Computed values

| Formula | Symmetry | Functional | Remark | Result | experiment |
|---|---|---|---|---|---|
| Ca3Ag3In8 | Immm | r²SCAN | - | 400–700 nm absorption cross section per volume of a sphere in water in the small-particle limit 12 μm²/μm³; 700–1350 nm absorption cross section per volume of a sphere in water in the small-particle limit 3.8 μm²/μm³ | - |
| Fe2PSe3 | Pm | r²SCAN | - | magnetic moment per atom 0.00 μB/atom | - |
| LaTa4N6 | Cmcm | r²SCAN | - | formation energy per atom -1.35 eV atom⁻¹ | - |
| Ca2RhNbO6 | P21/c | r²SCAN | - | average QTAIM charge of Ca 1.61 e; average QTAIM charge of Rh 1.42 e; average QTAIM charge of Nb 2.80 e; average QTAIM charge of O -1.24 e | - |
| Cs3PbPu2O9 | Cm | HSE | - | calculated energy band gap 2.09 eV | - |
| Y2AuB2 | Cmmm | r²SCAN | - | Im ε_inter at ħω = 0.5 eV 43; Im ε_inter at ħω = 0.75 eV 26; Im ε_inter at ħω = 1 eV 18; Im ε_inter at ħω = 1.25 eV 16; Im ε_inter at ħω = 1.5 eV 10; Im ε_inter at ħω = 2 eV 6.6 | - |
| Pd2Bi | I4/mmm | r²SCAN | - | Im ε_inter at ħω = 3 eV 15; Im ε_inter at ħω = 5 eV 8.3 | - |
| V2GeC MAX phase | - | r²SCAN | - | C 2p orbital occupancy per atom 3.3; C 2p-band center vs. EF (occupied states) -4.72 eV | - |
| C40 tantalum disilicide | - | r²SCAN | metallic, and in good metals electrons carry most of the heat | Wiedemann–Franz electronic thermal conductivity at room temperature 25 W m⁻¹ K⁻¹; ratio of bulk to shear moduli (K/G) 1.25; longitudinal wave speed cL 6.67 km s⁻¹; vt 4.14 km s⁻¹; mean sound speed 4.57 km s⁻¹; TD 559 K; theoretical minimum κL 1.4 W m⁻¹ K⁻¹ | Debye temperature = 465 K (calorimetric, low-temperature specific heat) |
| La3Mg2 | I4/mmm | r²SCAN | - | G-modulus 20.5 GPa; modulus of elasticity 50.2 GPa; Poisson's ratio ν 0.22; volumetric mass density 4.68 g cm⁻³; inverse volume compressibility 30.3 GPa; universal elastic anisotropy index 2.1 | - |
| Pd7AsP2 | I4/mmm | r²SCAN | - | Re(ε) at 633 nm -3.3; imaginary dielectric function ε2(633 nm) 18 | - |
| Sr2Mg3Rh2 | C2/m | r²SCAN | - | formation energy per atom -0.32 eV atom⁻¹ | - |
| Nb2Fe3Zn | R-3m | r²SCAN | - | magnetic moment per atom 0.00 μB/atom | - |
| BiSbAs | Cm | r²SCAN+rVV10 | - | average QTAIM charge of Bi 0.53 e; average QTAIM charge of Sb 0.03 e; average QTAIM charge of As -0.55 e | - |
| rubidium silicide | I4_1/acd | r²SCAN shifted to the HSE06 gap | - | calculated absorption edge offset above Eg 0.24 eV; direct absorption edge (α = 10 μm⁻¹) 2.19 eV; direct contribution to the absorption coefficient at 589 nm 6.2 per μm; theoretical maximum power conversion efficiency of a 0.5 μm thick solar cell from direct absorption 20.0 % | - |
| Hf2Rh6B | Fm-3m | r²SCAN | - | Im ε_inter at ħω = 0.5 eV 36; Im ε_inter at ħω = 0.75 eV 38; Im ε_inter at ħω = 1 eV 31; Im ε_inter at ħω = 1.25 eV 17; Im ε_inter at ħω = 1.5 eV 13; Im ε_inter at ħω = 2 eV 20 | - |
| MgNi2O3 | P-3m1 | r²SCAN+U | - | electron effective mass m* 2.00 m0 | - |
| ErScS3 | Pnma | HSE | 4f levels left out | calculated Eg^dir 2.96 eV | - |
| ScTi2Ta | P4/mmm | r²SCAN | - | free-carrier plasma energy without interband screening 2.95 eV; ħω of the lowest plasmon 13.08 eV; fraction of incident sunlight absorbed by an opaque specimen 44 %; luminous transmittance of a 10 nm thick film 26 %; width of the hyperbolic frequency range 0.00 eV; interband ε2 averaged over 800–2500 nm 42 | - |
| MgFeRhIr | F-43m | r²SCAN | - | D(EF) 0.36 per eV per atom | - |
| Ti3Mn4Al | P4/mmm | r²SCAN | - | free-carrier plasma frequency 3.75 eV; Fermi velocity vF (rms) 3.04 ×10⁵ m/s; resistivity–mean free path product (ρλ) 11.6 ×10⁻¹⁶ Ω m²; lowest free-carrier plasma energy 0.80 eV; plasma frequency along the direction where it is highest 4.56 eV; ρλ product along the best axis 7.95 ×10⁻¹⁶ Ω m² | - |
| L12 LuPt3 | Pm-3m | r²SCAN | metallic, and in good metals electrons carry most of the heat | ratio of bulk to shear moduli (K/G) 2.34; longitudinal wave speed cL 4.09 km s⁻¹; vt 2.14 km s⁻¹; mean sound speed 2.39 km s⁻¹; TD 279 K; theoretical minimum κL 0.71 W m⁻¹ K⁻¹ | - |
| Cr2Te3 | R-3 | r²SCAN+rVV10 | - | formation energy per atom -0.46 eV atom⁻¹ | - |
| NiMnIO6 | C2/c | r²SCAN+U | - | Ni 3d orbital occupancy per atom 8.2; band center ε_3d − E_VBM of occupied Ni states -3.05 eV; Mn 3d orbital occupancy per atom 4.9; band center ε_3d − E_VBM of occupied Mn states -3.90 eV; I 5p orbital occupancy per atom 1.4; band center ε_5p − E_VBM of occupied I states -7.41 eV | - |